{"compound": "3C-SiC", "space_group": "F4̄3m", "system": "point defect K_{Si}, q = +1, S = 2/2, without phonon–carrier scattering, n_def = 1×10²⁰ cm⁻³", "method": "HSE06 (partly with r2SCAN force constants) + T-matrix and Boltzmann transport", "remark": "the same calculation in r2SCAN missed its lab check on dopants that give free carriers; the defect's scattering is probably a little low; leaves out scattering by the defect's spin or reorientation", "mean phonon-defect scattering rate at 2 THz (force-constant perturbation only) [ns⁻¹]": 0.86, "mean phonon-defect scattering rate at 3 THz (force-constant perturbation only) [ns⁻¹]": 6.0, "mean phonon-defect scattering rate at 4 THz (force-constant perturbation only) [ns⁻¹]": 42, "mean phonon-defect scattering rate at 6 THz (force-constant perturbation only) [ns⁻¹]": 230, "mean phonon-defect scattering rate at 8 THz (force-constant perturbation only) [ns⁻¹]": 130, "mean phonon-defect scattering rate at 12 THz (force-constant perturbation only) [ns⁻¹]": 98}